Computed values

- CaIrLaZn (No. 38), ε_[001] = -0.75%, uniaxial: r²SCAN cell length a 4.148 angstrom, b lattice parameter 4.183 angstrom, length of lattice vector c 11.30 angstrom, calculated density 7.398 g cm⁻³, mean nearest-neighbor separation 2.826 angstrom, shortest Ca–X distance (X in the first shell) 3.076 angstrom
- Ca2MoO4 (I4/mmm): PBEsol formation energy from the elements -2.6 eV/atom
- SbSc3Se2Te4 (No. 6): r²SCAN+D3(BJ) onset energy of strong light absorption (abs. coeff. 10/μm) 1.774 eV, R at 589 nm 44.25 %, real part of the complex refractive index at 589 nm 4.366, real part of the complex refractive index at 193 nm 1.416, 193 nm extinction coefficient 1.436
- CNTiZr (No. 160): r²SCAN formation energy from the elements -1.5 eV/atom
- Ge2La3Pd2 (No. 71): vdW-DF-cx density of states within about 0.2 eV of the Fermi energy 0.862 states/eV per atom
- CdRb2SnTe4 (No. 121): PBEsol bulk modulus B_0 18 GPa
- chalcopyrite copper aluminum sulfide (No. 122), under +6.75% shear between [100] and [001]: rVV10 calculated E_gap 1.6 eV; vs observed: unstrained CuAlS2 (chalcopyrite, I-42d): band gap 3.49 eV
- Nb2MoSiGe5 (C2): r²SCAN Debye temperature (elastic) 522.5 K